DFT results

[DFT (PBEsol)] BaS (Pm-3m), at 1.5 GPa (remark: doubtful): direction-averaged hole mass m_h (harmonic mean) = 0.416 m_e
[rVV10] C2H8MgN2O4S2 (P2_1/c), at 8 gigapascals (remark: doubtful): direction-averaged hole mass m_h (harmonic mean) = 3.150 m_e